With PBE+D3(BJ), we obtain for a sheet of NbSe2 [P63/mmc] (1 layer) a mean distance to the closest neighbouring atom of 2.599 Å, a thickness t measured between outermost atomic centres of 3.366 Å and an a of 3.430 Å.